CdI2-type PtO₂, 2D slab, 2 ML / LDA / mean electron effective mass: 1.00 m_e
B4PN3 (P-43m) / PBE / mean electron effective mass: 0.36 m_e
ScAlB2N4 (Pm) / PBEsol / mean electron effective mass: 0.88 m_e
Ga₂TeSe (P6₃mc), 2D slab, thickness 1 layer / revTPSS / mean electron effective mass: 0.16 m_e
Sn3ZnO4 (Pmm2) / LDA / mean electron effective mass: 0.49 m_e
Sc10InGaN12 (C2/m) / LDA / mean electron effective mass: 0.23 m_e
Cu6Br5Cl (P31m) / LDA / mean electron effective mass: 0.18 m_e
Sn₆TeSSe₁₀, 2D slab / r²SCAN (remark: doubtful) / mean electron effective mass: 0.32 m_e
NbBaSbO₆ (P312) / PBE / mean electron effective mass: 0.66 m_e
2H-WSSe, 2D slab, 2 ML / PBE / mean electron effective mass: 0.61 m_e
Al₃As₂PO₁₂ (C2) / PBEsol / mean electron effective mass: 0.62 m_e
TiCu₂LiNaSe₄ (P4̄2m) / LDA / mean electron effective mass: 1.24 m_e
Li₈SiGeO₈ (Amm2) / PBEsol / mean electron effective mass: 0.64 m_e
double perovskite ReLiBa₂O₆ / PBE / mean electron effective mass: 1.01 m_e
KLiTaNbO6 (C2) / r²SCAN (remark: doubtful) / mean electron effective mass: 3.61 m_e
Cd₅S₂Se₂Te (I4̄m2) / PBE+D3 / mean electron effective mass: 0.07 m_e
HfZrSiO6 (P1) / MS2 / mean electron effective mass: 0.59 m_e
Rh₄MgCaO₈ (F4̄3m) / LDA / mean electron effective mass: 0.70 m_e
InAgCs₂BrCl₅ (I4mm) / WC / mean electron effective mass: 0.23 m_e
Hf₂SSe₃ (Pm), 2D slab, thickness 1 layer / rev-vdW-DF2 / mean electron effective mass: 0.33 m_e
Ge₃Sb₂Se₂STe₃ (Cm) / SCAN / mean electron effective mass: 0.14 m_e
AlInCu₂O₄ (P3̄m1) / r²SCAN / mean electron effective mass: 0.55 m_e
InScSi₂O₇ (C2) / LDA / mean electron effective mass: 0.54 m_e
Mg₂PbIBr₅ (Pm) / PBE+D3(BJ) (remark: doubtful) / mean electron effective mass: 1.32 m_e
Al₂InScO₆ (R3) / revPBE / mean electron effective mass: 0.42 m_e
Ga₃InSe₂S₂ (P3m1) / PBE+D3(BJ) / mean electron effective mass: 0.14 m_e
Bi₂S₂Se (P2/m) / RPBE+D3 / mean electron effective mass: 0.18 m_e
La2YNbO7 (Ama2) / r²SCAN (remark: doubtful) / mean electron effective mass: 1.69 m_e
SnCN2H5I2Br (Pm) / GLLB-SC / mean electron effective mass: 0.29 m_e
AlGa₃InScN₆ (Cm) / LDA / mean electron effective mass: 0.21 m_e
WAg₄O₄ (I4/mmm) / PBE / mean electron effective mass: 0.28 m_e
HgMgS₂ (R3m) / GLLB-SC / mean electron effective mass: 0.16 m_e